First-principles data

AlN (aluminium nitride), O_N-Ga_Al associate, charge 0, spin 1/2, about Cs symmetry, nucleus: N with 4 Al at 1.89 to 1.90 Å, 3.6 Å from the atom with the most spin, mean of 2 alike
functional: HSE06 hybrid DFT
remark: this charge is never the stable one
isotropic hyperfine parameter A_iso of ¹⁴N: 6.61 MHz
¹⁴N dipolar HFCC A_dip (A∥ = A_iso + 2A_dip): 0.47 MHz
¹⁴N NQCC: 0.25 MHz
η: 0.77
Voronoi spin population of the atom: 0.013 electrons
s-orbital spin population in the atom's PAW sphere: 0.002 electrons

wurtzite GaN (P63mc), In on Ga's site next to a vacancy of N, charge 0, spin 1/2, about Cs symmetry, nucleus: N with 4 Ga at 1.94 to 1.96 Å, 1.95 Å from the atom with the most spin, mean of 2 alike
functional: r²SCAN on HSE06 geometries
remark: in a test radical the isotropic part was over 25% off the all-electron value
isotropic hyperfine parameter A_iso of ¹⁴N: 10.3 MHz
¹⁴N dipolar HFCC A_dip (A∥ = A_iso + 2A_dip): 1.16 MHz

Si2N2O (disilicon dinitride oxide) (Cmc2_1, no. 36), N_O-N_O associate, charge -1, spin 1/2, about Cs symmetry, nucleus: N with 2 Si at 1.70 Å, part of the defect and with the most spin
functional: HSE06 hybrid DFT
remark: this charge is never the stable one
isotropic hyperfine parameter A_iso of ¹⁴N: 25.9 MHz
¹⁴N dipolar HFCC A_dip (A∥ = A_iso + 2A_dip): 38.0 MHz
¹⁴N NQCC: 5.42 MHz
η: 0.52
Voronoi spin population of the atom: 0.824 electrons
s-orbital spin population in the atom's PAW sphere: 0.019 electrons

BN (F-43m), Co on B's site, charge -1, spin 3/2, about Td symmetry, nucleus: N with 4 B at 1.54 to 1.57 Å, 3.98 Å from the atom with the most spin, mean of 12 alike
functional: r²SCAN on HSE06 geometries
remark: in a test radical the isotropic part was over 25% off the all-electron value
isotropic hyperfine parameter A_iso of ¹⁴N: 1.35 MHz
¹⁴N dipolar HFCC A_dip (A∥ = A_iso + 2A_dip): 0.23 MHz

beta-trisilicon tetranitride (P6_3/m, no. 176), P_Si-Hf_Si associate, charge 0, spin 1/2, about C1 symmetry, nucleus: N with 3 Si at 1.73 to 1.76 Å, 3.17 Å from the atom with the most spin
functional: DD-PBE0 on HSE06 geometries
remark: this charge is never the stable one
isotropic hyperfine parameter A_iso of ¹⁴N: 38.4 MHz
¹⁴N dipolar HFCC A_dip (A∥ = A_iso + 2A_dip): 2.17 MHz
¹⁴N NQCC: -2.07 MHz
Voronoi spin population of the atom: 0.071 electrons